## ordered W0.75Mo0.25S2 (P-6m2), neutral S monovacancy (site 2 of 4), 48-atom supercell, referenced to the pure elements
rev-vdW-DF2 results
remark: doubtful: it includes the strain energy of another functional's geometry
defect formation energy: 3.4 eV

## ordered In0.5Ga0.5P (Pmn21), substitutional Si on the Ga site, -2.25% (001) epitaxial strain, dopant fraction 1/8
PBE+D3(BJ) results
remark: doubtful: it includes the strain energy of another functional's geometry
substitution energy: 1.4 eV

## L12 MnNi3 (Pm-3m), (111)-oriented surface, 8.2 Å thin film
LDA results
remark: doubtful: it includes the strain energy of another functional's geometry
surface energy: 2.6 J/m2

## ordered ScIn0.5Ga0.5O3 (R3), substitutional Pb on the Ga site, 1/4 substitution
r2SCAN results
substitution energy: 3.6 eV